Computed values

| formula | symmetry | method | reflectance at 450 nm [%] | reflectance at 550 nm [%] | reflectance at 633 nm [%] | reflectance at 650 nm [%] |
|---|---|---|---|---|---|---|
| La3Ir2In3 | C2/m | r2SCAN | 46 | 51 | 53 | 54 |